Computed values

trigonal Fe4K2O7 (P-31m) (temperature: 300, mass of: K, mass: 7.0) was studied in Boltzmann equation in the hybrid HSE06, with K's mass set to 7 (remark: without scattering by spins), where its average lattice thermal conductivity at room temperature from the Boltzmann transport equation (HSE06, mass of one element changed) equals 5.17 W/(m·K), its lattice thermal conductivity along the most conductive direction at room temperature from the Boltzmann transport equation (HSE06, atomic mass of one element changed) equals 5.67 W/(m·K), its smallest eigenvalue of κ_lat (HSE06, phonon BTE, T = 300 K, one element's mass altered) equals 4.16 W/(m·K), its κL,max/κL,min at room temperature (HSE06 phonon BTE, mass of one element altered) equals 1.36, its HSE06-BTE mean phonon thermal conductivity κph at room temperature with no isotope disorder and the mass of one element substituted equals 5.17 W/(m·K) and its lattice thermal conductivity along the a axis at room temperature from the Boltzmann transport equation using HSE06, with the mass of one element altered equals 5.67 W/(m·K).
Within Boltzmann equation in the hybrid HSE06, with Sn's mass set to 27, monoclinic SnCdCu2SeS3 (Cm) (temperature: 300, mass of: Sn, mass: 27.0) is found to have an average lattice thermal conductivity at room temperature from the Boltzmann transport equation (HSE06, mass of one element changed) of 4.38 W/(m·K), a lattice thermal conductivity along the most conductive direction at room temperature from the Boltzmann transport equation (HSE06, atomic mass of one element changed) of 4.88 W/(m·K), a smallest eigenvalue of κ_lat (HSE06, phonon BTE, T = 300 K, one element's mass altered) of 4.09 W/(m·K), a κL,max/κL,min at room temperature (HSE06 phonon BTE, mass of one element altered) of 1.20, a HSE06-BTE mean phonon thermal conductivity κph at room temperature with no isotope disorder and the mass of one element substituted of 4.44 W/(m·K) and a mean relative phonon linewidth at room temperature (BTE, HSE06, one element's mass changed) of 3.63 %.
rhombohedral CuGdO2 (R-3m) (temperature: 300, mass of: Gd, mass: 56.0) was studied in Boltzmann equation in the hybrid HSE06, with Gd's mass set to 56 (remark: without scattering by spins), where its average lattice thermal conductivity at room temperature from the Boltzmann transport equation (HSE06, mass of one element changed) equals 23.43 W/(m·K), its lattice thermal conductivity along the most conductive direction at room temperature from the Boltzmann transport equation (HSE06, atomic mass of one element changed) equals 30.50 W/(m·K), its smallest eigenvalue of κ_lat (HSE06, phonon BTE, T = 300 K, one element's mass altered) equals 19.89 W/(m·K), its κL,max/κL,min at room temperature (HSE06 phonon BTE, mass of one element altered) equals 1.53, its HSE06-BTE mean phonon thermal conductivity κph at room temperature with no isotope disorder and the mass of one element substituted equals 24.16 W/(m·K) and its lattice thermal conductivity along the a axis at room temperature from the Boltzmann transport equation using HSE06, with the mass of one element altered equals 19.89 W/(m·K).
Within Boltzmann equation in the hybrid HSE06, with Mg's mass set to 112, tetragonal SnMgNa2S4 (I-4) (temperature: 300, mass of: Mg, mass: 112.0) is found to have an average lattice thermal conductivity at room temperature from the Boltzmann transport equation (HSE06, mass of one element changed) of 2.31 W/(m·K), a lattice thermal conductivity along the most conductive direction at room temperature from the Boltzmann transport equation (HSE06, atomic mass of one element changed) of 2.35 W/(m·K), a smallest eigenvalue of κ_lat (HSE06, phonon BTE, T = 300 K, one element's mass altered) of 2.24 W/(m·K), a κL,max/κL,min at room temperature (HSE06 phonon BTE, mass of one element altered) of 1.05, a HSE06-BTE mean phonon thermal conductivity κph at room temperature with no isotope disorder and the mass of one element substituted of 2.33 W/(m·K) and a mean relative phonon linewidth at room temperature (BTE, HSE06, one element's mass changed) of 3.37 %.
monoclinic SnAl4O8 (C2/m) (temperature: 300, mass of: Al, mass: 114.8) was studied in Boltzmann equation in the hybrid HSE06, with Al's mass set to 114.8, where its average lattice thermal conductivity at room temperature from the Boltzmann transport equation (HSE06, mass of one element changed) equals 16.46 W/(m·K), its lattice thermal conductivity along the most conductive direction at room temperature from the Boltzmann transport equation (HSE06, atomic mass of one element changed) equals 23.97 W/(m·K), its smallest eigenvalue of κ_lat (HSE06, phonon BTE, T = 300 K, one element's mass altered) equals 10.54 W/(m·K), its κL,max/κL,min at room temperature (HSE06 phonon BTE, mass of one element altered) equals 2.27, its HSE06-BTE mean phonon thermal conductivity κph at room temperature with no isotope disorder and the mass of one element substituted equals 16.57 W/(m·K) and its mean relative phonon linewidth at room temperature (BTE, HSE06, one element's mass changed) equals 1.12 %.
tetragonal GaZn2AgS4 (I-42m) (temperature: 300, mass of: Ga, mass: 27.0) was studied in Boltzmann equation in the hybrid HSE06, with Ga's mass set to 27, where its average lattice thermal conductivity at room temperature from the Boltzmann transport equation (HSE06, mass of one element changed) equals 5.26 W/(m·K), its lattice thermal conductivity along the most conductive direction at room temperature from the Boltzmann transport equation (HSE06, atomic mass of one element changed) equals 5.58 W/(m·K), its smallest eigenvalue of κ_lat (HSE06, phonon BTE, T = 300 K, one element's mass altered) equals 4.63 W/(m·K), its κL,max/κL,min at room temperature (HSE06 phonon BTE, mass of one element altered) equals 1.20, its HSE06-BTE mean phonon thermal conductivity κph at room temperature with no isotope disorder and the mass of one element substituted equals 5.37 W/(m·K) and its mean relative phonon linewidth at room temperature (BTE, HSE06, one element's mass changed) equals 1.96 %.
BeSiP2 (I-42d) (temperature: 300, mass of: Be, mass: 28.0) was studied in Boltzmann equation in the hybrid HSE06, with Be's mass set to 28, where its average lattice thermal conductivity at room temperature from the Boltzmann transport equation (HSE06, mass of one element changed) equals 94.20 W/(m·K), its lattice thermal conductivity along the most conductive direction at room temperature from the Boltzmann transport equation (HSE06, atomic mass of one element changed) equals 95.40 W/(m·K), its smallest eigenvalue of κ_lat (HSE06, phonon BTE, T = 300 K, one element's mass altered) equals 93.59 W/(m·K), its κL,max/κL,min at room temperature (HSE06 phonon BTE, mass of one element altered) equals 1.02, its HSE06-BTE mean phonon thermal conductivity κph at room temperature with no isotope disorder and the mass of one element substituted equals 94.95 W/(m·K) and its mean relative phonon linewidth at room temperature (BTE, HSE06, one element's mass changed) equals 0.28 %.
Within Boltzmann equation in the hybrid HSE06, with Ca's mass set to 11.6, monoclinic Ga2Ca3P4 (C2/c) (temperature: 300, mass of: Ca, mass: 11.6) is found to have an average lattice thermal conductivity at room temperature from the Boltzmann transport equation (HSE06, mass of one element changed) of 2.43 W/(m·K), a lattice thermal conductivity along the most conductive direction at room temperature from the Boltzmann transport equation (HSE06, atomic mass of one element changed) of 2.74 W/(m·K), a smallest eigenvalue of κ_lat (HSE06, phonon BTE, T = 300 K, one element's mass altered) of 1.89 W/(m·K), a κL,max/κL,min at room temperature (HSE06 phonon BTE, mass of one element altered) of 1.45, a HSE06-BTE mean phonon thermal conductivity κph at room temperature with no isotope disorder and the mass of one element substituted of 2.44 W/(m·K) and a mean relative phonon linewidth at room temperature (BTE, HSE06, one element's mass changed) of 2.44 %.